MgCoMnF6 in #30; r²SCAN+U; crystallographic density D_x 3.96 g cm⁻³; signed distance to the hull of all other phases (positive above) 14 meV/atom
Zr2Te3I in #6; r²SCAN+rVV10; crystallographic density D_x 6.12 g cm⁻³; signed distance to the hull of all other phases (positive above) 32 meV/atom; E_coh per atom 4.53 eV per atom; N(E_F) 0.46 per eV per atom
LiLuW2O8 in #13; r²SCAN; crystallographic density D_x 7.89 g cm⁻³; signed distance to the hull of all other phases (positive above) -25 meV/atom; E_coh per atom 6.45 eV per atom
TaNi4Be2 in #136; r²SCAN; crystallographic density D_x 9.73 g cm⁻³; signed distance to the hull of all other phases (positive above) 186 meV/atom; E_coh per atom 5.10 eV per atom; N(E_F) 0.72 per eV per atom
LaYMn4 in #216; r²SCAN; crystallographic density D_x 5.78 g cm⁻³; E_coh per atom 3.51 eV per atom; N(E_F) 0.764 per eV per atom
manganese(I) fluoride in #166; r²SCAN+U; crystallographic density D_x 4.26 g cm⁻³; signed distance to the hull of all other phases (positive above) 260 meV/atom
NaTCM in #59; r²SCAN; crystallographic density D_x 1.40 g cm⁻³; signed distance to the hull of all other phases (positive above) 325 meV/atom; E_coh per atom 5.60 eV per atom
TlGaTe2 in I4/mcm; r²SCAN+rVV10; crystallographic density D_x 7.14 g cm⁻³; signed distance to the hull of all other phases (positive above) -74 meV/atom; E_coh per atom 3.02 eV per atom
Sc2OTe2 in #139; r²SCAN+rVV10; crystallographic density D_x 4.74 g cm⁻³; signed distance to the hull of all other phases (positive above) 200 meV/atom; E_coh per atom 5.32 eV per atom; N(E_F) 0.06 per eV per atom
cotunnite (PbCl2) in Pnma; r²SCAN+rVV10; crystallographic density D_x 5.97 g cm⁻³; signed distance to the hull of all other phases (positive above) -754 meV/atom; E_coh per atom 3.37 eV per atom [experimental value: density 5.85 g/cm³ (293 K), cohesive energy 797.8 kJ/mol (298 K)]
Tm3Al2 in #136; r²SCAN; crystallographic density D_x 7.61 g cm⁻³; signed distance to the hull of all other phases (positive above) 15 meV/atom; N(E_F) 0.63 per eV per atom
chalcopyrite zinc tin diphosphide in #122; r²SCAN; crystallographic density D_x 4.52 g cm⁻³; signed distance to the hull of all other phases (positive above) -26 meV/atom; E_coh per atom 3.15 eV per atom [experimental value: density 4.53 g/cm³ (chalcopyrite, from lattice constants)]
Ba3La2Sb2Se3 in #160; r²SCAN+rVV10; crystallographic density D_x 5.44 g cm⁻³; E_coh per atom 4.88 eV per atom
ErPt2Si2 in P4/nmm; GGA-PBE; crystallographic density D_x 11.82 g cm⁻³; signed distance to the hull of all other phases (positive above) -56 meV/atom; N(E_F) 0.47 per eV per atom
KLiAlF5 in Cmcm; GGA-PBE; crystallographic density D_x 2.92 g cm⁻³; signed distance to the hull of all other phases (positive above) 50 meV/atom; E_coh per atom 4.68 eV per atom
PtSi2As2 in Cc; r²SCAN+rVV10; crystallographic density D_x 7.32 g cm⁻³; signed distance to the hull of all other phases (positive above) 2 meV/atom; E_coh per atom 4.76 eV per atom; N(E_F) 0.01 per eV per atom
MnAlO3(OH) in Pmn21; r²SCAN+U; crystallographic density D_x 4.36 g cm⁻³; signed distance to the hull of all other phases (positive above) 19 meV/atom
LiRhGe in #62; r²SCAN; crystallographic density D_x 6.47 g cm⁻³; E_coh per atom 4.21 eV per atom; N(E_F) 0.27 per eV per atom
chalcopyrite lithium gallium ditelluride; r²SCAN+rVV10; crystallographic density D_x 4.67 g cm⁻³; signed distance to the hull of all other phases (positive above) -20 meV/atom; E_coh per atom 3.13 eV per atom
Ba3In2P4 in #15; r²SCAN+rVV10; crystallographic density D_x 4.72 g cm⁻³; signed distance to the hull of all other phases (positive above) -24 meV/atom; E_coh per atom 3.93 eV per atom
PtBrCl in #31; r²SCAN+rVV10; crystallographic density D_x 7.05 g cm⁻³; signed distance to the hull of all other phases (positive above) 66 meV/atom; E_coh per atom 3.35 eV per atom
HoWN3 in #15, spin-paired calculation; GGA-PBE; crystallographic density D_x 8.37 g cm⁻³
Mn2Ni2Be in #123; r²SCAN+rVV10; crystallographic density D_x 7.22 g cm⁻³; signed distance to the hull of all other phases (positive above) 31 meV/atom; E_coh per atom 4.40 eV per atom; N(E_F) 0.39 per eV per atom
Li7Bi2S3Br7 in #156; r²SCAN+D4; crystallographic density D_x 3.95 g cm⁻³; signed distance to the hull of all other phases (positive above) 28 meV/atom
gadolinium trichloride in #63; r²SCAN; crystallographic density D_x 4.31 g cm⁻³; E_coh per atom 4.58 eV per atom [experimental value: density 4.515 g/cm³ (orthorhombic, 298 K, X-ray density)]
Ge2SeS3 in C2; r²SCAN; crystallographic density D_x 3.51 g cm⁻³; signed distance to the hull of all other phases (positive above) 10 meV/atom; E_coh per atom 3.56 eV per atom
NaLa2BiO6 in P21/c; r²SCAN; crystallographic density D_x 6.85 g cm⁻³; signed distance to the hull of all other phases (positive above) 20 meV/atom; E_coh per atom 5.36 eV per atom
Ba2OSe in #166; r²SCAN; crystallographic density D_x 5.47 g cm⁻³; signed distance to the hull of all other phases (positive above) 130 meV/atom; E_coh per atom 4.80 eV per atom
MnCo3 in Pm-3m; r²SCAN; crystallographic density D_x 8.21 g cm⁻³; E_coh per atom 4.32 eV per atom; N(E_F) 0.82 per eV per atom
LuHfFe3Ga in #164; r²SCAN; crystallographic density D_x 10.59 g cm⁻³; signed distance to the hull of all other phases (positive above) 68 meV/atom; E_coh per atom 4.88 eV per atom; N(E_F) 0.36 per eV per atom
SrPd2Al2 in I4/mmm; r²SCAN; crystallographic density D_x 5.72 g cm⁻³; signed distance to the hull of all other phases (positive above) 58 meV/atom; E_coh per atom 4.16 eV per atom; N(E_F) 0.51 per eV per atom
TiCo2Sn2 in #164; r²SCAN; crystallographic density D_x 8.26 g cm⁻³; E_coh per atom 4.27 eV per atom; N(E_F) 0.079 per eV per atom